Simulation summary

r2SCAN molecular dynamics predicts that the recoil ejection of SiI from the surface of Si(111), with one H on each top Si atom, then modified (H replaced by I: 7.8 per nm²) (kick along the outward normal to the group SiI as a whole, which has 3 Si-Si bonds to the surface and whose Si lies 2.45 Å below the highest atom, 1.15 nm² cell at 0 K) (remark: this method missed its lab check on differences between elements' cohesive energies; a weaker kick already tears the group apart; the threshold for a recoil of one of its atoms alone could be quite different) has a threshold recoil energy (at which the Si leaves as Si) of 28.3 eV.

DFT-r2SCAN gives an extra W atom in FSG dielectric (SiOF) (7% F) (E$_{F}$ = (E$_{VBM}$ + E$_{CBM}$)/2) (remark: not checked against measurements; the glass is a bond-switching model; no lower charge was tried) an energetically favoured charge state of 0.00 e.

r2SCAN+rVV10//rev-vdW-DF2 gives the reaction Ir(CH2CHCHCH2)(Cp)* → Ir(CH2CHCCH2)(Cp)* + H* on Ir(111) precovered with 5.6 CO per nm² (periodic surface cell of 1.61 square nanometres) (remark: the same calculation in rev-vdW-DF2 missed its lab check on clean surfaces' barriers; the barrier may be too low, as DFT didn't follow the whole path; any barrier to entering the layer is left out; the saddle is mainly another motion than the bond's breaking) an energy of the activated complex relative to the reactant in the gas phase of -1.03 eV.

r2SCAN+rVV10 gives a shorted capacitor of polar (Pca21) ZrO2 (001) between Ti-ended TiN(111) electrodes (8 cation planes thick, rock-salt TiN strained to fit the film, abrupt single-domain model, polarization counted from cubic fluorite, with 1/2 N added for each outermost cation at its top interface, polarized away from the top interface, planes counted from the interface that the polarization points away from) (remark: not checked against measurements) a polar cation–anion off-centring along the film normal in cation layer 2 of 0.22 Å, a polar cation–anion off-centring along the film normal in cation layer 3 of 0.24 Å, a polar cation–anion off-centring along the film normal in cation layer 4 of 0.25 Å, a polar cation–anion off-centring along the film normal in cation layer 5 of 0.25 Å, a polar cation–anion off-centring along the film normal in cation layer 6 of 0.24 Å and a polar cation–anion off-centring along the film normal in cation layer 7 of 0.23 Å.

rev-vdW-DF2 predicts that Rh substituting for one Ta atom at a depth of 1.3 Å in Al-terminated Al$_{3}$Ta(110) (remark: this method missed its lab check on pure metals) has a substitution energy of Rh for Ta relative to bulk Rh and bulk Ta of -0.28 eV and a solute segregation energy (zero at the corresponding site 4.0 Å deep, negative where this site is more stable) of 0.13 eV.

r2SCAN+rVV10 predicts that SiF$_{4}$ adsorbed on fluorinated rutile SnO$_{2}$(110) with 4.7 terminal and 4.7 bridging F per nm² (not dissociated, surface concentration 0.78E14 cm-2) has a net Bader charge of the adsorbate of 0.00 e and a vacuum energy level shift on adsorption of 0.00 eV.

DFT-r2SCAN gives Os migration by the vacancy mechanism in ZrC in Fm-3m (on C's site, paired with a vacancy of C) (remark: not checked against measurements; activation energies built on it missed their lab check) a barrier to long-range 3D migration of 2.29 eV and an energy of the highest solute–vacancy exchange transition state above the lowest-energy solute–vacancy pair of 2.29 eV.

RPBE gives a single Sb adatom at an A step (with a square microfacet) of Co(0001) a total-energy difference, adatom at the base of the step minus adatom on the terrace of -0.675 eV.

DD-RSH-CAM predicts that Fe on Zn's site in Zn4SeS3 in P-43m (an ordered alloy) (remark: this method missed its lab check on levels) has an E$_{ZPL}$ (electron capture, initial charge +1) of 2.70 eV, a lattice relaxation energy for electron capture by the +1 charge state of 0.36 eV, an average phonon energy for electron capture in charge state +1 of 37 meV, a HR factor S, lower limit (e⁻ capture, charge state +1) of 9.9, a classical NMP barrier (e⁻ capture, initial charge state +1) of 3.74 eV and an emission peak energy for radiative electron capture in charge state +1 of 2.33 eV.

RPBE//rev-vdW-DF2 gives the reaction (CH3)2NNH2* → N(CH3)2* + NH2* on Ru(0001) precovered with 1.3 dmpd per nm² (1.59 nm² cell, dmpd: 2,4-dimethylpentadienyl) an activation barrier relative to the adsorbed reactant of 0.48 eV.

DFT-HSE06 gives the N$_{\mathrm{O}}$–Ti$_{\mathrm{Hf}}$ center in HfO$_{2}$ in Pca2$_{1}$ (charge 0, spin 1/2, on the O site with 3 Hf at a mean 2.10 Å, about C1 symmetry, nucleus: Ti with 1 N at 1.94 Å and 6 O at 2.03 to 2.28 Å, part of the defect, 1.94 Å from the atom with the most spin) (remark: this charge is never the stable one; the electron may be partly the host's own) a spin density integrated over the atom's Voronoi cell of -0.018 electrons, an integrated s spin density inside the atomic PAW sphere of -0.002 electrons, a PAW-sphere p spin population of the atom of -0.002 electrons and an atomic d spin population ρ$_{d}$ (PAW sphere) of -0.021 electrons.

r2SCAN + T-matrix and Boltzmann transport gives a Cr$_{\mathrm{C}}$ center in cubic diamond (C) (1 × 10²⁰ cm⁻³ defects in the -1 charge state, 1 unpaired electron each, excluding scattering by free carriers) (remark: this method missed its lab check on dopants that give free carriers; leaves out scattering by the defect's spin or reorientation; rough, as its electronic state depends on the k-points) a LTC at 300 K with a 20 nm boundary MFP of 61.6 W m⁻¹ K⁻¹, a LTC at 300 K with a 100 nm boundary MFP of 162 W m⁻¹ K⁻¹ and a LTC at 300 K with a 1000 nm boundary MFP of 303 W m⁻¹ K⁻¹.

DD-PBE0 on HSE06 geometries predicts that C on Ge's site next to a vacancy of Ge in diamond-cubic Ge in Fd-3m (at the measured lattice, charge -2, spin 1, about Cs symmetry, nucleus: Ge with 4 Ge at 2.44 to 2.48 Å, 3.55 Å from the atom with the most spin, mean of 2 alike) (remark: the isotropic part lacks core polarization) has an isotropic component of the germanium-73 hyperfine tensor of -5.89 MHz and an anisotropic ⁷³Ge hyperfine coupling constant b (A∥ = a + 2b) of -1.27 MHz.

DFT-r2SCAN predicts that an O atom (bonded to 1 In and 2 Ga; 3.40 Å from the defect) at an O vacancy (charge +2; the missing O was bonded to 2 Ga and 1 Zn; nearest metals Ga at 2.0 Å, Zn at 2.1 Å, Zn at 2.7 Å, Ga at 3.2 Å and Ga at 3.2 Å) in amorphous In-Ga-Zn oxide (In:Ga:Zn = 2:3:1) (remark: not checked against measurements; a learned potential made the glass; includes a lasting rearrangement of the glass; without the cell's charged background, about 0.2 eV higher per unit of positive charge; with the core hole its sign may differ) has an O 1s binding energy shift in the initial-state approximation, relative to the O mean in the pristine film of 0.35 eV and an O 1s BE shift (initial state only, same atom, defective minus pristine) of -0.04 eV.

DFT-r2SCAN gives an O atom (bonded to 2 Ga and 1 Zn; 3.63 Å from the defect) at an O vacancy with one H 2.4 Å away (charge -1; as H on metal; the missing O was bonded to 1 Ga and 3 Zn; the metals nearest to the vacant site are Zn at 1.6 Å, Ga at 1.8 Å, Zn at 2.0 Å, Zn at 2.5 Å and Zn at 3.5 Å) in amorphous ternary oxide containing gallium and zinc in a mole ratio of 1 to 2 (remark: such values missed their lab check; a learned potential made the glass; metals trap two of the electrons, and in HSE06 such forms are almost never as stable as charge +1) a nuclear quadrupole coupling constant C_Q of ¹⁷O of 5.82 MHz and a quadrupolar asymmetry of 0.53.

r2SCAN on HSE06 geometries gives Ca on Ga's site next to F on N's site in wurtzite GaN in P63mc (charge 0, spin 1/2, about C1 symmetry, nucleus: N with 4 Ga at 1.93 to 1.96 Å, 1.96 Å from the atom with the most spin, the higher in isotropic coupling's size of 2 such) (remark: this charge is never the stable one; in a test radical the isotropic part was over 25% off the all-electron value) an isotropic ¹⁴N hfcc of 42.9 MHz and a ¹⁴N anisotropic hyperfine constant b (A∥ = a + 2b) of 4.37 MHz.

harmonic transition-state theory on rev-vdW-DF2 predicts that the reaction Al(CH3CH(CH2)CH3)2(acac)* → Al(CH3CH(CH2)CH3)2* + acac* on Al/Cu-terminated θ-CuAl2(101) (acac: acetylacetonate) (remark: this method missed its lab check on barriers) has a log₁₀(k_−1/s⁻¹), reverse step, per site with θ = 1 for each reacting adsorbate, T = 300 °C of 10.8 and a common logarithm of the reaction probability per molecule striking the surface from the gas at 300 °C of 0.0.

PBE0-D3(BJ)//ωB97X-D3(BJ) predicts that the gas-phase dissociative ionization e⁻ + SeMe(NEt2) → Se(NEt2)⁺ + CH3 + 2 e⁻ (remark: not checked against measurements) has a 0 K thermochemical threshold energy of 9.67 eV.

RPBE//rev-vdW-DF2 gives the reaction Al(CH3CH(CH2)CH3)3Cl* + NiCl* → Al(CH3CH(CH2)CH3)2Cl* + Ni(CH3CH(CH2)CH3)Cl* on Al-terminated NiAl(100) (remark: this method puts whole depositions too far uphill) an energy change of the surface reaction, each species adsorbed on its own of -0.63 eV.

PBEsol on r2SCAN geometries gives Be on Al's site in PtAl2 in Fm-3m (remark: not checked against measurements) a Be impurity formation energy, referenced to bulk Be and bulk Al of 1.22 eV.

ωB97M-V//ωB97X-D3(BJ) predicts that the gas-phase ligand exchange NiH(tmeda)Cl + AlH3 → NiH2(tmeda) + AlH2Cl (tmeda: tetramethylethylenediamine) (remark: not checked against measurements; a ground state's spin is unsure) has a ΔH$_{rxn}$ at 298 K of -15.1 kJ mol⁻¹, a Gibbs free energy change for the reaction at 100 °C and 1 bar of -13.0 kJ mol⁻¹, a Gibbs free energy change for the reaction at 200 °C and 1 bar of -12.7 kJ mol⁻¹, a Gibbs free energy change for the reaction at 300 °C and 1 bar of -12.5 kJ mol⁻¹ and a Gibbs free energy change for the reaction at 400 °C and 1 bar of -12.2 kJ mol⁻¹.

DFT-r2SCAN predicts that a Bi$_{\mathrm{Y}}$ center in cubic Y$_{2}$O$_{3}$ in Ia$\bar{3}$ (Y site with 6 O ligands, mean bond length 2.28 Å, net spin moment 1 μB when the charge is -1 and 0 μB when it is -2, metastable geometry at charge -1) (remark: one charge is never the lowest (negative U); the host also self-traps holes; such values missed their lab check) has an emission bandwidth at 0 K for hole capture by a center of charge -2 of 0.44 eV.

optB88-vdW//rev-vdW-DF2 predicts that the step in which adsorbed cyclo[C(CH$_{2}$CH$_{3}$)(SiI)CHCHCHCH] gives up I to the mixed Ni/Si-terminated NiSi(010) surface (axes b < a < c), leaving cyclo[C(CH$_{2}$CH$_{3}$)(Si)CHCHCHCH]* (remark: the same calculation in rev-vdW-DF2 missed its lab check; the saddle has no imaginary mode on a rigid slab) has an activation barrier relative to the adsorbed reactant of 0.01 eV.

r2SCAN with half a core hole gives an O atom (neighbours Ga at 1.96 Å (which has 4 O), Ga at 1.98 Å (4 O), Zn at 1.98 Å (4 O), Zn at 2.24 Å (4 O); 2.81 Å from the defect) at an O vacancy (charge +2; the missing O was bonded to 2 Ga and 2 Zn; nearest metals Zn at 2.1 Å, Ga at 2.5 Å, Zn at 2.5 Å, Ga at 3.3 Å and Ga at 3.3 Å) in In-Ga-Zn oxide (amorphous, 1:3:6 metal atomic ratio) (broadening = 1 eV, energy calibrated to expt. ZnO peak) (remark: not checked against measurements; a learned potential made the glass; includes a lasting rearrangement of the glass) a cross section at the 1st of 3 maxima in the O K-edge NEXAFS spectrum of 1.11 Mb, an O K-edge XAS intensity at the top of peak 2 of 3 (as a cross section) of 1.42 Mb and an O K-edge XAS peak height (absolute cross section, 3rd of 3 peaks) of 0.56 Mb.